First-principles data

Q: What does transition-state theory on HSE06-D3(BJ)//r²SCAN+rVV10 give for the reaction O-H* + Ru(chd)(CO)3 → O-Ru(CO)3(chd·H)* (Ru(chd)(CO)3 = tricarbonyl(1,3-cyclohexadiene)ruthenium) on amorphous SiO2 with 4.1 OH per nm² (1.45 nm² cell, gas at 10 Pa) (remark: r2SCAN+rVV10 missed its lab check on sticking probabilities; an approximate top, which may be no true saddle; one patch of a glass that a learned potential made; the slab has a lower form)?
A: The Arrhenius activation energy at 250 °C, relative to the adsorbed state is 0.80 eV, the common logarithm of the forward reaction rate coefficient (per second, from the adsorbed state) at 250 °C is 5.7, the log10(k_−1/s⁻¹) for the reverse step at 250 °C is 10.2 and the log10 of the forward rate per site in s⁻¹ at 250 °C, ignoring the reverse reaction is -0.2.